## FePI (space group Pmn21, #31), uniaxially strained by +2% along [010], zero transverse strain
r²SCAN results
calculated minimum direct band gap: 0.804 eV

## PtS2, sheet, on the lattice of PtSe2
GGA-PBE results
mean nearest-neighbour distance: 2.442 Å
z_max − z_min of the atomic positions: 2.265 Å
average distance from the S site to its 3 nearest neighbors: 2.442 Å

## alpha-quartz SiO2
GGA-PBE results
total-energy difference E − E_P6222: -3.42 meV atom⁻¹

## Ba3SnTi2O9 (space group P4/mmm, #123), P = 15 GPa
GLLB-SC results
conduction-band effective mass: 0.78 m_e

## CdS (space group P63mc, #186)
PBE0@PBE results
calculated energy gap: 2.63 eV
expt.: CdS (hexagonal (greenockite)): band gap 2.42 eV (direct)

## ordered Mg0.5Zn0.5Te (space group P3m1, #156)
PBE+D3(BJ) results
remark: doubtful
average high-frequency dielectric constant: 7.155
directionally averaged long-wavelength refractive index: 2.675

## Ti8Al4CN3 (space group P2/m, #10), +3% (001) biaxial strain
GGA-PBE results
calculated energy gap: 0.00 eV

## ordered Ga0.75Al0.25As (space group I-42m, #121), uniaxial [100] strain of +3%
MACE-MPA-0 (machine-learned potential) results
average volume per atom: 23.8 A^3/atom

## Hf3Ge2 (space group P63/mmc, #194)
PET-OMAD-S (machine-learned potential) results
heat of formation: -0.16 eV per atom

## SrMnSb2 (space group I-4m2, #119), P = 8 GPa
PET-OMat-S (machine-learned potential) results
average volume per atom: 23.2 A^3/atom

## ordered AlAs0.5Sb0.5 (space group R3m, #160), -0.75% (0001) biaxial strain
PBE+D3(BJ) results
lowest zone-centre optic mode frequency (negative when imaginary): 57.94 cm⁻¹

## GaSe, atomically thin sheet
AM05 results
ionization potential (IP): 5.76 eV

## SrLaScO4 (space group I4mm)
GGA-PBE results
average volume per atom: 14.9 A^3/atom

## Chevrel phase Mo6FeSe8
GGA-PBE results
a-axis lattice constant: 9.716 Å
length of lattice vector c: 11.13 Å
crystal density: 6.919 g/cm3
mean nearest-neighbour distance: 2.524 Å

## ordered PbS0.2Se0.8 (space group Immm, #71), uniaxial [001] strain of +3.6%
GFN1-xTB (tight binding) results
energy difference ΔE with respect to the unstrained lattice: 6.503 meV atom⁻¹
σ_uniaxial (tensile > 0): 2.387 GPa

## KSrCO3F (space group P-6m2, #187)
PBE+D3(BJ)-ATM results
remark: without LO-TO splitting
maximum zone-center phonon frequency (no LO-TO splitting): 1406 cm⁻¹